Computed values

Compound & Symmetry & Case & Theory & Remark & Result \\
\hline
FeNb4S8 & C2/m & - & r2SCAN+rVV10 & - & center-to-center distance between adjacent layers in the bulk 12.06 Å; shortest interlayer contact distance d$_{min}$ 3.45 Å \\
AgCuCdSiSe$_{4}$ & #82 & P at the Si position (P$_{Si}$) & DFT-HSE06 & - & transition level ε(+1/0) measured from the VBM 1.25 eV; transition level ε(+1/0) measured down from the CBM 0.12 eV \\
C$_{16}$H$_{13}$ClO$_{2}$S & #2 & N at the O position (N$_{O}$), site 2i at 0.16 0.33 0.49 & DD-RSH-CAM & - & transition level ε(0/-1) measured from the VBM 2.18 eV; transition level ε(0/-1) measured down from the CBM 2.53 eV \\
CsTa3O6(SeO3)2 & P-3m1 & O vacancy, site 6i at 0.49 0.51 0.82 & DD-RSH-CAM & further charges may be stable & transition level ε(+2/+1) measured from the VBM 3.68 eV; transition level ε(+2/+1) measured down from the CBM 2.10 eV; transition level ε(+1/0) measured from the VBM 3.70 eV; transition level ε(+1/0) measured down from the CBM 2.08 eV \\
CrNbSe$_{5}$ & #11 & - & r2SCAN+rVV10 & - & theoretical single-layer band gap 0.00 eV \\
LaSb$_{3}$Te$_{6}$ & #11 & native Te interstitial (Te$_{i}$) & r2SCAN+rVV10 with HSE06 band edges & - & zero-phonon line for electron capture in charge state +2 0.54 eV; lattice relaxation energy for electron capture by the +2 charge state 0.42 eV \\
HfTe$_{3}$ & #11 & (100) surface plane, outermost layer Te, subsurface Te and Hf & r2SCAN+rVV10 & - & vacuum work function 4.7 eV \\
TiGeO$_{4}$ & #14 & native Ti interstitial (Ti$_{i}$) & r2SCAN with HSE06 band edges & further charges may be stable & transition level ε(+4/+3) measured from the VBM 2.73 eV; transition level ε(+4/+3) measured down from the CBM 0.49 eV \\